Computed values

We ran r2SCAN + SOC on n-type carriers in trigonal Zn2Sr2O2TeSe (space group P3m1) and found that its Seebeck coefficient at 600 K (doping 1e+18 per cm³) is -419 μV/K, its Seebeck coefficient at 600 K (doping 1e+19 per cm³) is -229 μV/K and its Seebeck coefficient at 600 K (doping 1e+20 per cm³) is -79 μV/K.
We ran r2SCAN + SOC on holes in Na2SnTeO6 (space group P21/c) and found that its Seebeck coefficient at 600 K (doping 1e+18 per cm³) is 833 μV/K, its Seebeck coefficient at 600 K (doping 1e+19 per cm³) is 635 μV/K, its Seebeck coefficient at 600 K (doping 1e+20 per cm³) is 436 μV/K and its Seebeck coefficient at 600 K (doping 1e+21 per cm³) is 240 μV/K.
We ran r2SCAN + SOC on n-type carriers in quartz-type boron orthophosphate and found that its Seebeck coefficient at 600 K (doping 1e+18 per cm³) is -507 μV/K, its Seebeck coefficient at 600 K (doping 1e+19 per cm³) is -311 μV/K and its Seebeck coefficient at 600 K (doping 1e+20 per cm³) is -134 μV/K.
We ran HSE06 + SOC on n-type carriers in orthorhombic Ag2S3 (space group Fdd2) and found that its Seebeck coefficient at 600 K (doping 1e+18 per cm³) is -646 μV/K, its Seebeck coefficient at 600 K (doping 1e+19 per cm³) is -448 μV/K, its Seebeck coefficient at 600 K (doping 1e+20 per cm³) is -260 μV/K and its Seebeck coefficient at 600 K (doping 1e+21 per cm³) is -110 μV/K.
We ran HSE06 on electrons in Sm3AuO6 (space group P-1) and found that its Seebeck coefficient at 600 K (doping 1e+18 per cm³) is -692 μV/K, its Seebeck coefficient at 600 K (doping 1e+19 per cm³) is -493 μV/K, its Seebeck coefficient at 600 K (doping 1e+20 per cm³) is -295 μV/K and its Seebeck coefficient at 600 K (doping 1e+21 per cm³) is -102 μV/K.
When n-type carriers in orthorhombic Al2BaSi2 (space group Pnma) is calculated with r2SCAN + SOC (remark: The undoped crystal's own electrons and holes change the coefficient by 10 μV/K or more up to 10²⁰ per cm³ at 300 K, up to 10²⁰ at 600 K and up to 10²⁰ at 900 K, and the second set's often at heavier doping and lower temperature too. Those values, of which some even have their sign reversed, hang on the overlap, and on giving electrons and holes the same relaxation time. r2SCAN can close a real gap. HSE06 gives these bands no gap), the Seebeck coefficient at 600 K (doping 1e+18 per cm³) is -9 μV/K, the Seebeck coefficient at 600 K (doping 1e+19 per cm³) is -11 μV/K, the Seebeck coefficient at 600 K (doping 1e+20 per cm³) is -27 μV/K and the Seebeck coefficient at 600 K (doping 1e+21 per cm³) is -33 μV/K.
When n-type carriers in trigonal CdMgS2 (space group P3m1) is calculated with r2SCAN + SOC, the Seebeck coefficient at 600 K (doping 1e+18 per cm³) is -393 μV/K, the Seebeck coefficient at 600 K (doping 1e+19 per cm³) is -204 μV/K and the Seebeck coefficient at 600 K (doping 1e+20 per cm³) is -67 μV/K.
We ran HSE06 + SOC on hole transport in tetragonal strontium amide (space group I41/amd) and found that its Seebeck coefficient at 600 K (doping 1e+18 per cm³) is 790 μV/K, its Seebeck coefficient at 600 K (doping 1e+19 per cm³) is 592 μV/K, its Seebeck coefficient at 600 K (doping 1e+20 per cm³) is 394 μV/K and its Seebeck coefficient at 600 K (doping 1e+21 per cm³) is 198 μV/K.
When n-type carriers in naldrettite (Pd2Sb) is calculated with HSE06 + SOC, the Seebeck coefficient at 600 K (doping 1e+18 per cm³) is -2 μV/K, the Seebeck coefficient at 600 K (doping 1e+19 per cm³) is -2 μV/K, the Seebeck coefficient at 600 K (doping 1e+20 per cm³) is -2 μV/K and the Seebeck coefficient at 600 K (doping 1e+21 per cm³) is 0 μV/K.
We ran HSE06 + SOC on n-type carriers in monoclinic Ca3B2S6 (space group C2/c) and found that its Seebeck coefficient at 600 K (doping 1e+18 per cm³) is -714 μV/K, its Seebeck coefficient at 600 K (doping 1e+19 per cm³) is -516 μV/K, its Seebeck coefficient at 600 K (doping 1e+20 per cm³) is -319 μV/K and its Seebeck coefficient at 600 K (doping 1e+21 per cm³) is -132 μV/K.
When n-type carriers in rhombohedral ZnZrS3O12 (space group R3c) is calculated with r2SCAN + SOC (remark: The electrons are so heavy that they may hop rather than move in bands, which the calculation assumes), the Seebeck coefficient at 600 K (doping 1e+18 per cm³) is -753 μV/K, the Seebeck coefficient at 600 K (doping 1e+19 per cm³) is -555 μV/K, the Seebeck coefficient at 600 K (doping 1e+20 per cm³) is -356 μV/K and the Seebeck coefficient at 600 K (doping 1e+21 per cm³) is -153 μV/K.
We ran r2SCAN + SOC on holes in HoIrSi3 (space group I4mm) (remark: The undoped crystal's own electrons and holes change the coefficient by 10 μV/K or more up to 10²¹ per cm³ at 300 K, up to 10²¹ at 600 K and up to 10²¹ at 900 K, and the second set's often at heavier doping and lower temperature too. Those values hang on the overlap, and on giving electrons and holes the same relaxation time. In the DFT code and without spin-orbit coupling, HSE06 gives these bands no gap) and found that its Seebeck coefficient at 600 K (doping 1e+18 per cm³) is 3 μV/K, its Seebeck coefficient at 600 K (doping 1e+19 per cm³) is 3 μV/K, its Seebeck coefficient at 600 K (doping 1e+20 per cm³) is 3 μV/K and its Seebeck coefficient at 600 K (doping 1e+21 per cm³) is 4 μV/K.
When holes in SrAgScS3 (space group P21/m) is calculated with HSE06 + SOC, the Seebeck coefficient at 600 K (doping 1e+18 per cm³) is 604 μV/K, the Seebeck coefficient at 600 K (doping 1e+19 per cm³) is 407 μV/K, the Seebeck coefficient at 600 K (doping 1e+20 per cm³) is 216 μV/K and the Seebeck coefficient at 600 K (doping 1e+21 per cm³) is 49 μV/K.
We ran HSE06 + SOC on holes in AgAuIn2O4 (space group P-6m2) and found that its Seebeck coefficient at 600 K (doping 1e+18 per cm³) is 431 μV/K, its Seebeck coefficient at 600 K (doping 1e+19 per cm³) is 538 μV/K, its Seebeck coefficient at 600 K (doping 1e+20 per cm³) is 346 μV/K and its Seebeck coefficient at 600 K (doping 1e+21 per cm³) is 150 μV/K.
When holes in TaS5 (space group P21/m) is calculated with HSE06 + SOC, the Seebeck coefficient at 600 K (doping 1e+18 per cm³) is -12 μV/K, the Seebeck coefficient at 600 K (doping 1e+19 per cm³) is -12 μV/K, the Seebeck coefficient at 600 K (doping 1e+20 per cm³) is -13 μV/K and the Seebeck coefficient at 600 K (doping 1e+21 per cm³) is -15 μV/K.
When hole transport in rhombohedral Mg2BaLi2Si2 (space group R-3m) is calculated with r2SCAN + SOC (remark: The undoped crystal's own electrons and holes change the coefficient by 10 μV/K or more up to 10²⁰ per cm³ at 300 K, up to 10²⁰ at 600 K and up to 10²⁰ at 900 K, and the second set's often at heavier doping and lower temperature too. Those values, of which some even have their sign reversed, hang on the overlap, and on giving electrons and holes the same relaxation time. r2SCAN can close a real gap. HSE06 gives these bands no gap), the Seebeck coefficient at 600 K (doping 1e+18 per cm³) is -26 μV/K, the Seebeck coefficient at 600 K (doping 1e+19 per cm³) is -22 μV/K, the Seebeck coefficient at 600 K (doping 1e+20 per cm³) is 17 μV/K and the Seebeck coefficient at 600 K (doping 1e+21 per cm³) is 55 μV/K.